First-principles data

Within r2SCAN+rVV10, tetragonal potassium magnesium mercury phosphide (KMgHg₂P) (P4/nmm) is found to have a total magnetic moment per atom of 0.00 Bohr magnetons per atom. Within r²SCAN, triclinic BaSbO₃ (P1̄) is found to have a total magnetic moment per atom of 0.00 Bohr magnetons per atom. KNaCa2Cl6 (R3) was studied in r²SCAN, where its total magnetic moment per atom equals 0.00 Bohr magnetons per atom. Within r²SCAN, rhombohedral barium calcium carbonate (R32) is found to have a total magnetic moment per atom of 0.00 Bohr magnetons per atom. Within r2SCAN+rVV10, PaSiTe (I4/mmm) is found to have a total magnetic moment per atom of 0.00 Bohr magnetons per atom. Within vdW-DF-cx, merenskyite (palladium ditelluride) is found to have a total magnetic moment per atom of 0.00 Bohr magnetons per atom. Sr3Mg3CuTl2 (P-62m) was studied in r²SCAN, where its total magnetic moment per atom equals 0.10 Bohr magnetons per atom. monoclinic lutetium trichloride (C2/m) was studied in rev-vdW-DF2, where its total magnetic moment per atom equals 0.00 Bohr magnetons per atom.